Simulation summary

| crystal | symmetry | method | C44 [GPa] | Poisson's ratio (Hill) | aggregate compressional wave velocity V_P [km/s] | transverse sound velocity v_t of the polycrystalline aggregate [km/s] | elastic Debye temperature θ_D [K] |
|---|---|---|---|---|---|---|---|
| Cu3CdZn2Te6 | P3m1 | MACE-MPA-0 (machine-learned potential) | 10.11 | 0.361 | 3.250 | 1.515 | 165.0 |